r²SCAN run on orthorhombic Ba2Ir2In in Immm, No. 71 finished: Ir–Ir nearest-neighbor distance = 2.52 Å, minimum Ir–In interatomic distance = 2.80 Å, minimum Ba–Ir interatomic distance = 3.26 Å
r²SCAN run on triclinic Sc4Ti3O12 in P-1, No. 2 finished: hole effective mass at 18° from the a* axis = 2.8 mₑ, effective mass of holes at an angle of 6° to [01−1] = 6.8 mₑ, effective mass of holes at an angle of 30° to [1−1−1] = 9.9 mₑ
HSE06 run on orthorhombic CaPdO3 in Cmcm, No. 63 finished: calculated smallest valence-to-conduction band separation at the same k-point = 2.51 eV, calculated electronic band gap Eg with SOC included = 2.50 eV
r²SCAN run on orthorhombic Rb2PbGeO4 in Pmmn, No. 59 finished: calculated band gap Eg = 3.7 eV
r²SCAN run on monoclinic NaCoHfS3 in P2_1/m, No. 11 finished: effective density of states for holes at room temperature = 1.2e+20 cm^-3, energy separation to the next valence band of the same spin = 0.06 eV, magnitude of the VBM offset between spin channels = 0.04 eV
r2SCAN+rVV10 run on monoclinic Ba2ScPuS6 in P2_1/c, No. 14 finished: electron m* (∥ b) = 4.1 mₑ, electron mass in a direction 20° away from the perpendicular to the b–c plane = 12 mₑ
r²SCAN run on monoclinic Ag3MnCr2Se6 in C2/m, No. 12 finished: Ag 4d orbital occupancy per atom = 9.8, silver 4d band centre (filled states only, Fermi level at zero) = -3.66 eV, Mn 3d orbital occupancy per atom = 5.3, manganese 3d band centre (filled states only, Fermi level at zero) = -3.31 eV, Cr 3d orbital occupancy per atom = 4.7, chromium 3d band centre (filled states only, Fermi level at zero) = -2.20 eV
r2SCAN+rVV10 run on trigonal SrLa2Te3 in P-3m1, No. 164 (remark: metallic, and in good metals electrons carry most of the heat) finished: bulk/shear modulus ratio = 2.01, longitudinal elastic wave velocity (vl) = 3.74 km/s, transverse speed of sound = 2.05 km/s, average speed of sound = 2.28 km/s, Debye temperature θD = 208 K, minimum lattice thermal conductivity = 0.41 W/m·K
r2SCAN+rVV10 run on Li2NpSbTe4 in P2/m finished: minimum Li–Te interatomic distance = 3.00 Å, minimum Sb–Te interatomic distance = 3.09 Å, minimum Np–Te interatomic distance = 3.14 Å
r²SCAN run on Pb2PdUS5 in Cmc21 finished: magnetization M = 0.0 Bohr magnetons per atom
r2SCAN+U run on monoclinic Sr2CuPtO6 in P2_1/c, No. 14 finished: ρλ along the worst axis = 77.0 ×10⁻¹⁶ Ω m², transport spin polarization = -100 %
r²SCAN run on orthorhombic Yb3Rh3Ga8 in Immm, No. 71 finished: bare intraband plasma frequency ħω_p = 2.99 eV, smallest principal Drude plasma energy ħω_p = 2.37 eV, lowest plasmon frequency = 14.49 eV, plasmonic figure of merit −ε′/ε″ at 633 nm = 0.10, solar-weighted absorptance of an optically thick sample = 40 %, T_vis of a 10 nm film = 28 %
r2SCAN+rVV10 shifted to the HSE06 gap run on C12H22CaO14 in C2 finished: long-wavelength refractive index = 1.59, high-frequency relative permittivity = 2.53, index of refraction at 589 nm = 1.60, long-wavelength birefringence = 0.090, birefringence Δn at 589 nm = 0.095, constringence = 72
r2SCAN+rVV10 run on VSbO2F6 in P-1 finished: mean atoms-in-molecules (AIM) basin volume for V = 6.6 Å3, mean atoms-in-molecules (AIM) basin volume for Sb = 8.4 Å3, mean atoms-in-molecules (AIM) basin volume for O = 14.0 Å3, mean atoms-in-molecules (AIM) basin volume for F = 14.2 Å3
r²SCAN run on tetragonal Sc2MnRu5B2 in P4/mbm, No. 127 finished: atomic volume = 13 Å³ per atom
r2SCAN+rVV10 run on Hg4CdAs2I4 in P21 finished: elastic stiffness constant C11 = 34.4 GPa, elastic stiffness constant C12 = 21.0 GPa, elastic stiffness constant C13 = 27.9 GPa, elastic stiffness constant C22 = 36.5 GPa, elastic stiffness constant C23 = 24.8 GPa, elastic stiffness constant C33 = 45.5 GPa
r²SCAN run on tetragonal BaSr4Au2O8 in I4/mmm, No. 139 finished: r2SCAN Eg w/o SOC = 1.79 eV
r²SCAN run on monoclinic Y6InSe3S2 in C2/m, No. 12 finished: ρλ along the worst axis = 36.8 ×10⁻¹⁶ Ω m²
r²SCAN run on monoclinic La2Ag2Zn3 in C2/m, No. 12 (remark: metallic, and in good metals electrons carry most of the heat) finished: bulk/shear modulus ratio = 3.13, longitudinal elastic wave velocity (vl) = 3.43 km/s, transverse speed of sound = 1.62 km/s, average speed of sound = 1.83 km/s, Debye temperature θD = 194 K, minimum lattice thermal conductivity = 0.47 W/m·K
r2SCAN+U run on orthorhombic CaEuTi2N4 in Pmm2, No. 25 finished: magnetic ordering (Curie) temperature = 24 K
r2SCAN+rVV10 run on tetragonal Ba2Ca2Sb2S in I4/mmm, No. 139 finished: Ba 5p orbital occupancy per atom = 6.0, VBM-referenced center of mass of the occupied Ba 5p partial DOS = -13.60 eV, Sb 5s orbital occupancy per atom = 1.8, VBM-referenced center of mass of the occupied Sb 5s partial DOS = -7.88 eV, Sb 5p orbital occupancy per atom = 4.9, VBM-referenced center of mass of the occupied Sb 5p partial DOS = -1.02 eV
r²SCAN run on orthorhombic Cu3MnSe2S2 in Cmm2, No. 35 finished: S 3p orbital occupancy per atom = 4.7, VBM-referenced center of mass of the occupied S 3p partial DOS = -4.14 eV
r²SCAN run on tetragonal Sr2RhPt3Sn4 in P-4m2, No. 115 finished: ε2 at 0.5 eV excluding the intraband (Drude) term = 43, ε2 at 0.75 eV excluding the intraband (Drude) term = 47, ε2 at 1 eV excluding the intraband (Drude) term = 39, ε2 at 1.25 eV excluding the intraband (Drude) term = 29, ε2 at 1.5 eV excluding the intraband (Drude) term = 22, ε2 at 2 eV excluding the intraband (Drude) term = 12
r²SCAN run on rhombohedral NaAlTa(PO4)3 in R3c, No. 161 finished: O 2p orbital occupancy per atom = 5.0, VBM-referenced center of mass of the occupied O 2p partial DOS = -3.19 eV